Computed values

tetragonal CuAu2SbS4 [I-42m, tetragonal] by PET-MAD-S 1.6 (machine-learned potential) → formation energy -0.06 eV/atom
orthorhombic HAlS2 [Pmn2_1, orthorhombic] by evGW0@r²SCAN → calculated smallest direct gap 3.534 eV, median energy of the optical transitions 8.998 eV
cubic Laves phase Cr2Nb, -1% uniaxial deformation along [110] by SevenNet-0 (machine-learned potential) → energy relative to the unstrained cell 0.272 meV/atom, uniaxial stress, positive in tension -0.624 GPa
tetragonal Sr2AlNbO6 (strontium aluminum niobate) [P4/mmm, tetragonal], +1% uniaxial deformation along [001] by HSE12 → calculated smallest direct gap 2.970 eV
trigonal Al3PtNi2 [P3m1, trigonal], (10-10) biaxial strain, ε = -1% by r²SCAN → lattice constant c 11.97 Å, density 8.203 g/cm³, mean distance to the nearest neighbour 2.453 Å, shortest distance from Ni to its first shell of neighbours 2.400 Å, longest distance from Ni to its first shell of neighbours 2.786 Å, strain normal to the (10-10) plane 1.046 %
tetragonal Al2GaCo3 [P4/mmm, tetragonal] by PBEsol → calculated band gap 0.00 eV
hexagonal NbC (niobium monocarbide) [P-6m2, hexagonal] by LDA (remark: doubtful: it includes the strain energy of another functional's geometry) → energy relative to the rocksalt structure 430.5 meV/atom
Mo2Ag2CoAl3 [P4mm] by WC → density of states within about 0.2 eV of the Fermi level 0.690 states/eV per atom, spin polarisation near the Fermi level -10.89 %, largest spin moment on one atom 1.473 μB